Computed values

Calculations on Li4Cl3F [Pm-3m] with PET-OMAD-S (machine-learned potential) (remark: doubtful: the cell and its end members may not have kept one structure) yield a mixing enthalpy with respect to Fm-3m LiF and Fm-3m LiCl of 108.6 meV per atom.